Simulation summary

r2SCAN meta-GGA predicts that the 121Sb Mössbauer spectrum of Tb5Au2Sb (space group I4/mcm) has a Sb isomer shift relative to InSb of 1.69 mm/s, an e²qQ for Sb of 2.36 mm/s, an EFG Vzz (Sb) of -5.39 ×10²¹ V/m² and a ηQ(Sb) of 0.00. r2SCAN meta-GGA predicts that the 121Sb Mössbauer spectrum of hexagonal Sc6FeSb2 (space group P-62m, no. 189) has a Sb isomer shift relative to InSb of 1.80 mm/s, an e²qQ for Sb of 0.12 mm/s, an EFG Vzz (Sb) of -0.28 ×10²¹ V/m² and a ηQ(Sb) of 0.00.